Calculated properties

Ni3Sc2S6 (P-31m) was studied in r²SCAN, where its formation enthalpy equals -1.21 eV/atom.

NaMoSi2O6 (C2/c) was studied in r²SCAN, where its maximum local magnetic moment equals 1.67 Bohr magnetons and its volume magnetization μ_0M equals 0.31 T.

Within HSE, Ga2ZrBr6 (P21/c) is found to have a theoretical VBM–CBM gap of 2.81 eV.

Within r²SCAN, Li2ZnSiO4 (P-42m) is found to have a bulk modulus of 109 GPa.

Within r²SCAN, HfPt8 (I4/mmm) is found to have a cell volume per atom of 15.6 Å³/atom.

MnFe3Al2 (Cmmm) was studied in GGA-PBEsol, where its density ρ equals 6.92 g/cm3 and its N(E_F) equals 1.10 per eV per atom.

Na5Mn4O10 (P1) was studied in r2SCAN+U, where its theoretical smallest direct band-gap energy E_g,dir equals 0.76 eV.

Within GGA-PBE, CrMnPt6 (Fm-3m) is found to have a formation enthalpy of -0.30 eV/atom.

Within r2SCAN+U+rVV10, Na5CrCl8 (Cmmm) is found to have a cell volume per atom of 23.6 Å³/atom.

In experiments on LuOCl (phase not stated), the formation enthalpy is -227 kcal/mol (298 K). LuOCl (P4/nmm) was studied in GGA-PBE, where its formation enthalpy equals -2.97 eV/atom.

Within r2SCAN+D4, Sc2SbS3Br3 (P21/m) is found to have a density ρ of 3.72 g/cm3 and a ΔE vs. competing phases of 43 meV per atom.

Within r²SCAN, AgBS3 (Cc) is found to have a cell volume per atom of 18.4 Å³/atom.

hexagonal Sc3In was studied in GGA-PBE, where its shear modulus equals 39 GPa and its modulus of elasticity equals 97 GPa.

Li3Ni4O8 (C2/m) was studied in r2SCAN+U, where its theoretical smallest direct band-gap energy E_g,dir equals 0.80 eV.

MnFe3B (Amm2) was studied in r²SCAN, where its net magnetization equals 0.00 Bohr magnetons per atom.

V5MoGe2B (Amm2) was studied in r²SCAN, where its formation enthalpy equals -0.42 eV/atom.